Calculated properties

| crystal | symmetry | method | remark | E<sub>rel</sub> (reference: I4mm ordering, 57% unlike pairs) [meV atom⁻¹] |
|---|---|---|---|---|
| Hf<sub>4</sub>O<sub>4</sub>TeS<sub>3</sub> | Pmm2 | r2SCAN+D3(BJ) | doubtful: the cells may differ in a second way, such as a distortion that only some of them made, so their differences needn't come from the stated change | 31.05 |